We ran MACE-MPA-0 (machine-learned potential) on rhombohedral Na4LiI5 in R-3m (remark: without LO-TO splitting) and found that its top zone-centre optical mode is 264 cm-1. When cubic NaMoGa2F6 in Fm-3m is calculated with optB86b-vdW, the magnetic moment is 0.3 μB per atom. When orthorhombic CaO2 in Immm ((100) in-plane biaxial strain of -0.75%) is calculated with DFT (PBEsol), the calculated minimum direct band gap is 2.406 eV. We ran DFT (r2SCAN) on tetragonal MnAl2Te4 in I-42m (shear strain of +3.38% between the [001] and [110] directions) and found that its highest Γ-point phonon frequency of the simulation cell is 366.3 cm-1, its maximum site-projected spin moment is 4.485 μ_B, its strain energy per atom is 2.182 meV per atom and its stress in shear is 0.648 GPa. When Ti2CuIn in P4/mmm is calculated with DFT (PBEsol), the lowest optical phonon frequency at Γ (imaginary shown as negative) is 104.3 cm-1. We ran SevenNet-l3i5 (machine-learned potential) on Ti2RhPtGa2 in P-6m2 and found that its B0 is 171 GPa. We ran r2SCAN0 on monoclinic CsHTe in P21/m and found that its calculated minimum direct band gap is 4.272 eV. When ScCuMnGe2 in I-4m2 (on the lattice of YCuMnGe2) is calculated with PBEsol+SOC, the N(E) within ~0.2 eV of EF is 0.596 states/eV per atom, the maximum site-projected spin moment is 2.895 μ_B and the maximum absolute m_orb over all atomic sites is 0.013 μ_B. When tetragonal In4Ga3AlSb8 in P-4m2 is calculated with AK13, the calculated E_gap is 0.5 eV. When trigonal MgLuCuP2 in P3m1 is calculated with PET-MAD-S 1.6 (machine-learned potential) (remark: without LO-TO splitting), the top zone-centre optical mode is 361 cm-1. We ran r2SCAN+D3(BJ) on Ag2RaSiS4 in I-42m and found that its cell volume per atom is 23 Å3/atom. We ran hybrid DFT (HSE06) on tetragonal NaTbO2 in I41/amd ((001) in-plane biaxial strain of -0.5%) and found that its calculated E_gap is 4.5 eV. We ran r2SCAN+rVV10 on Cd2Pb2AsP2Sb in C2 and found that its N(E) within ~0.2 eV of EF is 0.030 states/eV per atom. We ran GAM on cubic CsTaF3 in Pm-3m and found that its E_form is -1.7 eV per atom. We ran MS1 on ZnIn4Sb4S in R3m (remark: doubtful: it includes the strain energy of another functional's geometry) and found that its E_form is -0.2 eV per atom. We ran hybrid DFT (HSE06) on CsKPdI4 in Pmmm and found that its E_form is -1.2 eV per atom.